First-principles data

Within r2SCAN+rVV10, a single Ru adatom on Ru(0001) with 3% in-plane biaxial tension is found to have a nearest-neighbor Ru distance at the saddle point of the minimum-barrier hop of 2.30 angstrom, a transition-state height above the clean surface's topmost atom, for the lowest-barrier hop of 1.63 angstrom, a q_Bader at the saddle point of the easiest hop of -0.05 e and a magnitude of the adatom's Hirshfeld spin moment at the transition state of the lowest-barrier hop of 1.36 μB.